Calculated properties

Formula; Space group; Case; Functional; Remark; Result
α-cristobalite SiO2(101) surface with 4.9 single silanol groups/nm²; -; reaction O-H* + SnBr4 → O-SnBr3* + HBr (first ligand exchange), 1.63 nm² cell; HSE06-D3(BJ)//r2SCAN+rVV10 with a ωB97M-V cluster correction; not checked against measurements; "binding energy of the reactant to the surface (negative if bound) -0.73 eV; overall reaction energy ΔE (isolated reactants → isolated products) 0.31 eV; reaction energy ΔE_r before product desorption, referenced to the separated reactants -0.17 eV; desorption energy E_des of the gaseous product 0.48 eV"
amorphous indium gallium zinc oxide with an atomic ratio of In:Ga:Zn = 1:1:2; -; "Ga atom (neighbours O at 1.83, 1.84 and 1.85 Å; H at 1.62 Å; nearest metal Ga at 3.08 Å; 1.62 Å from the defect) at an O vacancy with one H 3.1 Å away (charge -1; as H on metal; the missing O was bonded to 2 Ga and 1 Zn; the metals nearest to the vacant site are In at 1.8 Å, Zn at 2.1 Å, Ga at 2.7 Å, In at 3.0 Å and Ga at 3.1 Å)"; r2SCAN meta-GGA; "not checked against measurements; a learned potential made the glass; it may ionize in a larger cell; metals trap two of the electrons, and in HSE06 such forms are almost never as stable as charge +1; without the cell's charged background, about 0.2 eV higher per unit of positive charge; with the core hole its sign may differ"; "ΔE_B(Ga 1s, initial state) with respect to the pristine-film Ga average 0.00 eV; initial-state contribution to the Ga 1s binding energy shift, referenced to the same atom with no defect present 0.36 eV"
4H-SiC; P63mc; sodium at the carbon position (Na_{C}), 4H polytype, hexagonal (h) C site, charge +2, 1 unpaired electron, Na relaxed off the site, like an interstitial beside a vacancy, no free-carrier scattering, 1e20 defects/cm³, averaged over directions; PBEsol (partly with r2SCAN force constants) + T-matrix and Boltzmann transport; "the same calculation in r2SCAN missed its lab check on dopants that give free carriers; leaves out scattering by the defect's spin or reorientation; may not be converged in the phonon mesh; from a small supercell, whose images affect the defect strongly; rough, as a distortion around the defect is nearly unstable; sensitive to a small gap between the defect's levels"; phonon thermal conductivity at 300 K with the defect's mass mismatch but unchanged force constants 393 W/mK
clean Si(001)-2×1, with its top two layers of Ge; -; band of the scissor of AsH2 bonded to Ge (one mode per cell) at the reacting site after the step AsH3(g) → AsH2* + H* (at the two atoms of one dimer (bare Ge and bare Ge)), 2.4 nm² cell; r2SCAN+rVV10; "not checked against measurements; the product may have lower forms"; per-cell infrared absorption intensity for light polarized normal to the surface 0.3 km/mol
gaseous Mn(CO)2(PH3); -; name: dicarbonyl(phosphine)manganese; ωB97M-V//ωB97X-D3(BJ); not checked against measurements; adiabatic ionization energy (AIE) 5.55 eV
perovskite-type SrTiO3/SrHfO3 superlattice with (001) interfaces; -; 3 and 1 cation planes in turn, stress-free, space group Pc; r2SCAN+rVV10; "not checked against measurements; its symmetry isn't settled"; "effective coordination number of Ti 5.7; max. Ti displacement from ideal site 0.14 Å; average bond length at the Hf sites 2.055 Å; minimum Hf bond distance d_min 2.036 Å; effective coordination number of Hf 6; max. Hf displacement from ideal site 0.03 Å"
ZrO2/SiO2 bilayer on (001) silicon; -; "O atom (bonded to 2 Si at 1.63 to 1.64 Å with an angle of 166°; 2.8 Å from the defect's centre; 2.8 Å into the amorphous SiO2 from the Si/SiO2 interface at the channel's upper face) at interstitial H (charge 0; spin moment 1 μB; 1.3 Å into the amorphous SiO2 from the Si/SiO2 interface at the channel's upper face) in a stack"; HSE06 ΔSCF; "atoms' shifts narrowly missed their lab check; one small model of the interface; the mean of any spin-split line"; XPS binding-energy shift of O 1s from the same atom's defect-free value -0.03 eV
amorphous gallium-zinc oxide (5:1 Ga:Zn); -; "Ga atom (bonded to 4 O; 2.89 Å from the defect) at an O vacancy holding one H (charge +1; as H on metal; the missing O was bonded to 3 Ga; nearest metals Ga at 1.9 Å, Ga at 2.0 Å, Ga at 2.1 Å, Ga at 3.0 Å and Ga at 3.5 Å)"; HSE06 on r2SCAN geometries; "such values missed their lab check; a learned potential made the glass; the sign means little, as η is near 1"; C_Q(⁷¹Ga) 8.9 MHz
formation of HCOO* and H* from HCOOH* on the Rh(111) slab with EtCp preadsorbed at a surface density of 1.9 nm⁻²; -; 1.57 nm² cell; RPBE//rev-vdW-DF2; the clean surface's cell may differ in width; coverage-induced shift of the transition-state energy from its clean-surface value, both relative to the gas phase 0.11 eV
amorphous In-Ga-Zn oxide (In:Ga:Zn = 2:1:3); -; Ga atom (bonded to 4 O at 1.81 to 1.97 Å), defect-free, quenched sample 7; r2SCAN with semicore states; "such values missed their lab check; a learned potential made the glass; the sign means little, as η is near 1"; C_Q(⁷¹Ga) 24.4 MHz
Y/W-codoped Hf0.5Zr0.5O2 in the antipolar Pbca phase, 6.25 cation% Y and 3.12 cation% W; -; stress-free, one quasi-random Zr15Hf14Y2WO64 cell; r2SCAN+rVV10; -; "effective coordination number of Y 6.9; d_mean(Y), bond length 2.265 Å; effective coordination number of Hf 6.8; d_mean(Hf), bond length 2.135 Å; effective coordination number of Zr 6.8; d_mean(Zr), bond length 2.147 Å"
amorphous indium-gallium oxide (1:2 In:Ga); -; O atom (bonded to 1 In and 2 Ga at 1.88 to 2.18 Å), defect-free, quenched sample 4; r2SCAN with semicore states; "such values missed their lab check; a learned potential made the glass"; electric quadrupole coupling constant C_Q of the O-17 nucleus 5.72 MHz
monoclinic HfO2; P21/c; tungsten at the hafnium position neighboring strontium at the hafnium position (W_{Hf}–Sr_{Hf}), in its lowest form at each charge; DD-r2SCAN; not checked against measurements; "minimum principal component of the elastic dipole tensor for q = 0 (positive = expansive) 4.6 eV; middle principal value of the elastic dipole tensor P_ij at q = 0 (positive = expands the crystal) 12.1 eV; largest principal value of the elastic dipole tensor in charge state 0 (positive for lattice expansion) 15.1 eV"
gaseous MoCp(OH)2; -; name: (cyclopentadienyl)dihydroxomolybdenum; G0W0@ωB97X-D3(BJ)//ωB97X-D3(BJ); "not checked against measurements; a ground state's spin is unsure"; "E_B of occupied level 1 (numbered from the HOMO, degenerate levels grouped) 6.3 eV; E_B of occupied level 2 (numbered from the HOMO, degenerate levels grouped) 6.7 eV; E_B of occupied level 3 (numbered from the HOMO, degenerate levels grouped) 6.8 eV; E_B of occupied level 4 (numbered from the HOMO, degenerate levels grouped) 9.5 eV; E_B of occupied level 5 (numbered from the HOMO, degenerate levels grouped) 9.8 eV; E_B of occupied level 6 (numbered from the HOMO, degenerate levels grouped) 10.9 eV"
amorphous indium-zinc oxide (2:1 In:Zn); -; "O atom (bonded to 2 In and 1 Zn; 3.12 Å from the defect) at two interstitial H from a split H2 (charge 0; as one H on metal and a hydroxyl; the metals nearest to either H are Zn at 1.7 Å, In at 2.1 Å, In at 2.6 Å, In at 2.8 Å and In at 2.9 Å)"; r2SCAN meta-GGA; "not checked against measurements; a learned potential made the glass; with the core hole its sign may differ"; "ΔE_B(O 1s, initial state) with respect to the pristine-film O average 0.23 eV; initial-state contribution to the O 1s binding energy shift, referenced to the same atom with no defect present 0.12 eV"
Ni2Si; Pnma; isolated [100] nanowire with a diameter of 0.81 nm, made, 24 atoms per repeat, as Ni16Si8; PBEsol on rescaled r2SCAN geometries; "this method missed its lab check on elements' work functions; partly reconstructed from the ideal cut"; work function 4.86 eV
splitting of the Si–O linkage of Si(OSiH3)2(NH2)-OSiH3 (a molecular model of silicon oxynitride) by a molecule of H3PO4 in aqueous media; -; 3 further explicit waters, etchant at 1 mol/L, associative path; ωB97M-V/SMD//B3LYP-D4; "this method missed its lab check; no saddle was found, so a constrained structure stands in for it"; electronic energy of the second transition state (Si–O bond breaking with hydrogen transfer) with respect to the isolated reactants -52.9 kJ mol⁻¹
monolayer Ga2Se2Te in the α-In2Se3 structure with atomic sequence Se–Ga–Se–Ga–Te from bottom to top; -; relaxed from a polar start, fourfold metal below and sixfold above; DFT-LDA; "not checked against measurements; rough, as the gap is nearly or fully closed"; "absolute VBM position (referenced to the vacuum above) -5.064 eV; E_CBM w.r.t. the vacuum above the top surface -5.067 eV"
the reactant complex of the gas-phase ligand exchange MoCp2Cl2 + AlH3 → MoHCpCl2 + AlH2Cp; -; singlet; r2SCAN-D4//ωB97X-D3(BJ); not checked against measurements; ΔH(298 K) relative to separated reactants -109.8 kJ mol⁻¹
a single W adatom on Al(111) with Ag in a quarter of its top layer; -; -; r2SCAN+rVV10; "this method missed its lab check on metal adatoms; a lower site may have been missed; the adatom is metastable, as it's lower once it enters or rearranges the surface; functionals disagree on its spin; the added element's arrangement is assumed"; energy change on adsorbing an isolated atom on the surface (negative if bound) -3.367 eV
freestanding (101)-oriented monoclinic ZrO2 (P21/c) thin film with a thickness of 8 cation layers; -; with 2 H2O taken up on each face per 42 Å² cell; one-shot HSE06 on r2SCAN+rVV10 orbitals and geometries; not checked against measurements; excess energy over the bulk monoclinic (P21/c) polymorph and free H2O molecules at 0 K 96.1 meV per cation
CoAl; Pm-3m; bromine trapped by the aluminum vacancy, Br next to 8 Co and 6 Al, including the vacancy's formation, Br taken from HBr with release of H2, removed Al referred to the pure element; r2SCAN+rVV10 on rescaled r2SCAN geometries; "not checked against measurements; run without spin, though r2SCAN would give the crystal moments"; "E_sol (no ZPE) 6.50 eV; solution energy E_sol with r²SCAN ZPE 6.49 eV"
gas-phase ligand exchange SiHCl3 + Si(CH3)3(N(CH3)2) → SiCl3N(CH3)2 + SiH(CH3)3; -; -; ωB97X-D3(BJ); -; "r_Si–N (new bond in product 1) 1.68 Å; Mayer bond order between the newly bonded Si and N atoms in the first product 1.27; net atomic charge of Si in the first product by Hirshfeld partitioning 0.38 e; Si-H bond length in the second product (bond formed by the reaction) 1.49 Å; Si-H Mayer BO (bond formed, product 2) 0.94; Si Hirshfeld charge (product 2) 0.36 e"
aqueous-phase hydrolysis of the Y-O linkage by H3O⁺ in the Y(OH)F(H2O)-OY(OH)2(H2O) cluster representing Y2O3; -; 3 further explicit waters, etchant at 1 mol/L, hydrolysis; r2SCAN-D4/SMD//B3LYP-D4; "this method missed its lab check; the change with temperature is unreliable; the metal has fewer neighbors than in many solids, so may react far more easily than its film; the metal may hold too few waters; ωB97M-V's barriers on metals are below measured ones; forms with a further bridge, which can be much lower, were left out"; "log10 of the Eyring rate constant per bond (s⁻¹) at 80 °C and 1 M etchant 6.3; log10 of the Eyring rate constant per bond (s⁻¹) at 160 °C and 1 M etchant 7.2"